Task: estimate the r2SCAN+rVV10 result for a surface O atom (bonded to 2 H and Zn; donating an H bond to O, donating an H bond to S; 0.6 Å above the adsorbate-free surface's top heavy atom) beside reacted EtSH (split into C2H5S (on Zn) and H (on O)) on hydroxylated wurtzite ZnO(0001), with 5.6 bridging OH per nm² (coverage 0.92 per nm²) (remark: the slab has an unscreened polarization field; other products may be lower).
Answer: min. O-H bond distance 0.99 Å, largest bonded O–H distance 1.00 Å, O-Zn bond distance 2.05 Å, r(H···O) as hydrogen-bond donor 1.67 Å and r(H···S) as hydrogen-bond donor 2.18 Å

Task: estimate the r2SCAN+rVV10 result for a regular Si-O bond near the interface of SiO2 on the polar faces of 4H-SiC (0.1 Å into the amorphous SiO2 from interface 1, the Si face, (0001), of 4H-SiC against SiO2, total charge 0, reaction: Si-O + H2 → Si-H + H-O) (remark: one path at one site in one model; not checked against measurements).
Answer: apparent activation energy relative to the separated neutral site and gas-phase H2 2.40 eV and formation energy of the final state from the neutral site and gas-phase H2 1.62 eV